DFT results

crystal	symmetry	system	method	remark	result	observed
tetragonal PoGa2S4	I4/m, No. 87	-	HSE06 hybrid DFT	-	calculated energy gap 2.52 eV	-
Ta2Mn2Ir3Rh	Fmmm	-	r2SCAN meta-GGA	doubtful: it relaxed to a cell whose proportions differ from the given one's by over 8%	energy of mixing ΔE_mix (reference states: TaMnIr2 and TaMnRh2, both in space group P4/mmm) -6.272 meV/atom; Poisson's ratio (Voigt–Reuss–Hill average) 0.311; isotropic aggregate VP 4.848 km s⁻¹; transverse acoustic velocity vT in polycrystalline form 2.540 km s⁻¹; Debye temperature (elastic) 344.0 K	-
cubic HgBe3Te4	P-43m, No. 215	(110) biaxial strain, ε = +3%	DFT-LDA	-	energy relative to the unstrained structure 15.25 meV/atom; ⟨σ∥⟩ (tension positive) 3.278 GPa	-
Ruddlesden–Popper Ti2Sr3O7	I4/mmm, No. 139	[100]–[001] shear strain: +1.5%	rigid-ion Morse (force field)	-	energy relative to the unstrained structure 0.577 meV/atom; shearing stress 0.936 GPa	-
orthorhombic AuBPAs	Pmm2, No. 25	-	GGA-PBEsol	-	wavenumber of the lowest-lying optical phonon at the Brillouin zone centre (negative if imaginary) 108.6 cm-1	-
orthorhombic PtPdRu2O8	Immm, No. 71	-	SevenNet-0 (machine-learned potential)	-	polycrystalline shear modulus in the Voigt-Reuss-Hill approximation 52.80 GPa; E_Hill 147.4 GPa; highest phonon frequency at q = 0 for the cell used in the calculation 639.8 cm-1; Poisson's ratio (Voigt–Reuss–Hill average) 0.396; isotropic aggregate VP 6.219 km s⁻¹; transverse acoustic velocity vT in polycrystalline form 2.584 km s⁻¹	-
RbNaCdF6	P312	-	r²SCAN+SOC	doubtful: a missing or small moment may come from starting with too little spin, or none	calculated energy gap 0.00 eV	-
RuCuSn	P4/nmm	-	PET-MAD-S 1.6 (machine-learned potential)	-	single-crystal elastic constant C44 75.60 GPa; Poisson's ratio (Voigt–Reuss–Hill average) 0.336	-
tetragonal GaAgS2	I-42d, No. 122	using the AgInS2 cell parameters	SCAN	-	calculated min. direct gap 1.026 eV	unstrained GaAgS2 (I-42d): band gap 2.73 eV (direct)
rutile GeO2	P42/mnm	+4.5% shear strain between [001] and [110]	HSE12s	-	calculated min. direct gap 4.640 eV; energy relative to the unstrained structure 9.803 meV/atom; shearing stress 7.688 GPa	unstrained GeO2 (rutile, P42/mnm): band gap 4.68 eV
Hf3ZrTi2N6	P-6m2	-	MACE-MPA-0 (machine-learned potential)	-	mean atomic volume 11.1 Å3/atom	-
trigonal SnGe9Si2	P3m1, No. 156	-	PET-MAD-S 1.6 (machine-learned potential)	-	compression modulus 63 GPa	-
YIn2GaN4	Pmm2	-	GGA-PBEsol	-	polycrystalline shear modulus in the Voigt-Reuss-Hill approximation 45.99 GPa; E_Hill 123.9 GPa; Poisson's ratio (Voigt–Reuss–Hill average) 0.347; isotropic aggregate VP 5.626 km s⁻¹; transverse acoustic velocity vT in polycrystalline form 2.723 km s⁻¹	-
Ba2CuZn	R3m	at 1.5 GPa	r2SCAN meta-GGA	without LO-TO splitting	highest-frequency Γ mode without LO–TO splitting 152 cm-1	-
ScAu4	I4/m	-	HSE06 hybrid DFT	-	density of states within about 0.2 eV of the Fermi energy 0.230 states/eV per atom	-
tetragonal Pb2Ag2Ba	I4/mmm, No. 139	-	GGA-PBEsol	-	wavenumber of the lowest-lying optical phonon at the Brillouin zone centre (negative if imaginary) -30.11 cm-1	-